We ran r2SCAN+D3(BJ) on a sheet of Ge2CO2 in I-4m2 (2L) (remark: doubtful) and found that its harmonic mean of the directional hole effective masses is 0.557 m0.

When Sb4S3Se3 in Pmn21 is calculated with PBE+D3(BJ), the harmonic mean of the directional hole effective masses is 0.864 m0.

When luzonite-type In0.25Ga0.75P in P-43m is calculated with GLLB-SC, the harmonic mean of the directional hole effective masses is 0.241 m0.

When ordered In0.5Ga0.5S0.5Se0.5 in R3m is calculated with r2SCAN+D4, the harmonic mean of the directional hole effective masses is 0.308 m0.